crystal	system	functional	remark	infrared intensity (per cell, field normal to the surface) [km/mol]
α-cristobalite SiO₂(101) with a single-silanol density of 4.9 nm⁻²	band of the torsion of OH bonded to Hf (one mode per cell) at the reacting site before the step Hf-O-H* + AlMe3 → Hf-O-AlMe2* + CH4 (earlier: HfCl4 binds at O-H and loses Cl as HCl, then H2O replaces the grafted group's Cl with OH, releasing HCl (three times)), A_cell = 1.6 nm²	PBEsol	not checked against measurements; less sure, as it couples to atoms that were held	14